Simulation summary

HSE06 on r²SCAN+rVV10 geometries run on substrate-free Hf0.5Zr0.5O2 film with a thickness of 6 cation layers, cut parallel to the (001) plane of the polar Pca21 crystal, P ∥ c, alternating Hf/Zr planes, 1 × (OH⁻ on the P+ face, H⁺ on the P− face) adsorbed per 26 Å² (remark: not checked against measurements; sensitive to the arrangement of H) finished: vacuum level at the polarization's positive face minus that at its negative face = 0.19 eV
r²SCAN+rVV10 run on substrate-free HfO2 film with a thickness of 6 cation layers, cut parallel to the (001) plane of the polar Pca21 crystal, c-axis polarization, per 26 Å² cell: 1 extra OH⁻ on the positive side, 1 extra H⁺ on the negative side (remark: not checked against measurements; sensitive to the arrangement of H) finished: vacuum level at the polarization's positive face minus that at its negative face = 0.09 eV
r²SCAN on r²SCAN+rVV10 geometries run on substrate-free ZrO2 film with a thickness of 8 cation layers, cut parallel to the (101) plane of the polar Pca21 crystal, polar direction [001], 1×2 periodicity, OH⁻/H⁺ adsorbed on the positive/negative surface, 3 of each ion per 74 Å² cell (remark: not checked against measurements; sensitive to the arrangement of H) finished: vacuum level at the polarization's positive face minus that at its negative face = 0.92 eV